First-principles data

## SrCuSb (space group P-6m2)
PBEsol results
K$_{0}$: 55 GPa

## LaSc$_{2}$NC$_{2}$ (space group P$\bar{3}$m1)
MACE-MPA-0 (machine-learned potential) results
K$_{0}$: 135 GPa

## CdAs2 (space group I4122)
PET-OMAD-S (machine-learned potential) results
K$_{0}$: 41 GPa

## intermetallic TiTaWMo (space group Cmm2)
PBEsol results
K$_{0}$: 223 GPa

## Y$_{3}$AlN (yttrium aluminum nitride) (space group Pm$\bar{3}$m)
PET-OMAD-S (machine-learned potential) results
K$_{0}$: 88 GPa

## Al2SiS (space group I-42d)
PBEsol results
K$_{0}$: 69 GPa

## MnCo$_{3}$Se$_{4}$ (manganese cobalt selenide) (space group P$\bar{4}$3m)
MACE-MPA-0 (machine-learned potential) results
K$_{0}$: 43 GPa

## intermetallic Hf$_{5}$Sc$_{3}$In (space group Fmm2)
MACE-MPA-0 (machine-learned potential) results
K$_{0}$: 81 GPa

## CsRb2Au3As2 (space group R-3m)
PBEsol results
K$_{0}$: 23 GPa

## Cu$_{2}$ZnCl$_{4}$ (copper zinc chloride) (space group I$\bar{4}$2m)
r2SCAN results
K$_{0}$: 26 GPa

## intermetallic Ti$_{3}$AuAl$_{2}$ (space group P4/mmm)
EAM (force field) results
K$_{0}$: 66 GPa

## intermetallic W$_{3}$V (space group P4/mmm)
PET-OMAD-S (machine-learned potential) results
K$_{0}$: 267 GPa

## BaSrCd$_{4}$Ag$_{2}$Zn$_{2}$ (space group Amm2)
MACE-MPA-0 (machine-learned potential) results
K$_{0}$: 35 GPa

## Hf2ZrNbN4 (space group Pmmm)
MACE-MPA-0 (machine-learned potential) results
K$_{0}$: 272 GPa

## Ca$_{3}$In$_{2}$Ge (calcium indium germanide) (space group Cmmm)
PET-MAD-S 1.6 (machine-learned potential) results
K$_{0}$: 39 GPa

## intermetallic Sc$_{2}$NiAl (space group P4/mmm)
MACE-MPA-0 (machine-learned potential) results
K$_{0}$: 76 GPa

## WRu$_{3}$Ge$_{4}$ (tungsten ruthenium germanide) (space group R3)
PBEsol results
K$_{0}$: 202 GPa

## intermetallic Mg$_{2}$NiPd (space group Fm$\bar{3}$m)
PBEsol results
K$_{0}$: 100 GPa

## LiYRhSb (space group F-43m)
PBEsol results
K$_{0}$: 107 GPa

## Li$_{2}$Cu$_{2}$TiS$_{4}$ (lithium copper titanium sulfide) (space group I$\bar{4}$2m)
HISS results
K$_{0}$: 42 GPa

## ZnHgSe$_{2}$ (zinc mercury selenide) (space group P3m1)
SevenNet-l3i5 (machine-learned potential) results
K$_{0}$: 48 GPa

## TaNbMo2 (space group Pm)
PET-OMat-S (machine-learned potential) results
K$_{0}$: 216 GPa

## CaScCuTe$_{3}$ (calcium scandium copper telluride) (space group P2$_{1}$/m)
PBEsol results
K$_{0}$: 43 GPa

## ScZr3O (space group Pm-3m)
PET-OMAD-S (machine-learned potential) results
K$_{0}$: 118 GPa